rhombohedral zinc lead selenide ZnPb4Se5 in R-3m by DFT (r2SCAN) => hole effective mass (harmonic mean over directions) 0.152 m₀
thortveitite-type scandium disilicate by LAK (remark: doubtful) => hole effective mass (harmonic mean over directions) 2.968 m₀
La2CdO4 in Cmce by DFT (PBEsol) (remark: doubtful) => hole effective mass (harmonic mean over directions) 0.778 m₀
rhombohedral HgCsN3O6 in R3, -4.5% biaxial strain in the (0001) plane by TASK (remark: doubtful) => hole effective mass (harmonic mean over directions) 1.293 m₀
monoclinic ordered GaP0.6As0.4 in C2 by DFT (r2SCAN) => hole effective mass (harmonic mean over directions) 0.189 m₀
tetragonal CuKCs4O2Te in P4/mmm by DFT (PBEsol) (remark: doubtful) => hole effective mass (harmonic mean over directions) 1.993 m₀
Kr in Fm-3m, at 1.5 GPa by HSE06+D3 (remark: doubtful) => hole effective mass (harmonic mean over directions) 1.536 m₀
monoclinic C6H8N2O4S in P21/m by rev-vdW-DF2 (remark: doubtful) => hole effective mass (harmonic mean over directions) 7.573 m₀
rhombohedral ZnMgSSe in R3m by DFT (PBEsol) => hole effective mass (harmonic mean over directions) 0.401 m₀
Rb2PbTe2 in Ibam by DFT (r2SCAN) => hole effective mass (harmonic mean over directions) 1.638 m₀
orthorhombic SrSnO3 in Pnma by DFT-LDA => hole effective mass (harmonic mean over directions) 1.899 m₀
tetragonal lead zinc sulfide Pb3ZnS4 in P4/mmm by DFT (r2SCAN) => hole effective mass (harmonic mean over directions) 0.167 m₀